r2SCAN+rVV10 gives an unsupported (111) nanosheet comprising 5 cationic layers of orthorhombic Pbcn-HfO2 (indexed with a = 4.9 Å, b = 5.7 Å, c = 5.2 Å, slab cell relaxed in plane, per-area values normalized to the as-cut area, no adsorbates) (remark: not checked against measurements) an E(parent bulk) − E(monoclinic P21/c bulk) of 120.4 meV per cation.